DFT results

CaZn2Sb2 (P-3m1); r2SCAN+rVV10; negative of the reaction energy for N₂ uptake: 0.23 eV per molecule